DFT results

Formula; Symmetry; Functional; Compression modulus [GPa]
Hf₂Zr₂AsN₄Br₂; No. 166; r²SCAN+D4; 69
Cu₂Be₃Te₄; No. 6; r²SCAN+rVV10; 62